Calculated properties

Compound & Space group & System & Functional & Result \\
\hline
PdIn & Pm-3m & (211) surface & r²SCAN & workfunction 4.49 eV \\
CoGaS3 & R3m & - & r²SCAN+rVV10 & K$_0$ 55 GPa \\
digallium trisulfide & Cmc2$_1$ & (110) surface & r²SCAN & ionization potential 6.50 eV \\
YCu$_8$ & R-3m & - & r²SCAN & V/N 13.4 Å³/atom \\
tantalum dioxide fluoride & P3$_1$21 & - & the study of doping limits (r²SCAN, against HSE06's band edges) & p-type doping limit relative to the valence band maximum 2.07 eV; n-type doping limit below the conduction band minimum -0.43 eV \\
KPaP$_2$ & R-3m & - & HSEsol & computed band gap 2.01 eV \\
Re$_2$TcI$_9$ & P2$_1$/m & (010) surface, slab: large & the study of adsorption in HSE06+D4 (starting from r²SCAN+rVV10's structures) & CO adsorption energy (HSE06+D4) -0.56 eV \\
Cs$_3$Li$_2$MgPSeS & P4/nmm & start: r²SCAN & GW (G₀W₀@r²SCAN) & computed band gap 2.68 eV \\
KSc$_9$Mg$_9$B$_{30}$ & P31m & - & r²SCAN+rVV10 & V/N 12.6 Å³/atom \\
NaBaTiTaO$_6$ & F-43m & (110) surface & r²SCAN & surface formation energy 1.23 J m-2 \\
Ra$_2$Hf$_6$N$_9$ & P-31m & - & r²SCAN & K$_0$ 152 GPa \\
KHf$_4$Nb$_2$N$_9$ & C2/m & - & r²SCAN & computed band gap 2.68 eV \\
In$_8$Ga$_{23}$IrO$_{48}$ & P1 & (11-1) surface & r²SCAN & surface formation energy 0.65 J m-2 \\
Y$_2$NiB$_{10}$ & Pbam & - & r²SCAN & K$_0$ 193 GPa \\
Ir$_6$Pt$_2$B$_8$IBr$_2$ & P-1 & (001) surface & r²SCAN & workfunction 5.58 eV \\
Hf4Ta5Si6N18 & C2/m & - & r²SCAN & ΔH$_f$ -1.32 eV/atom \\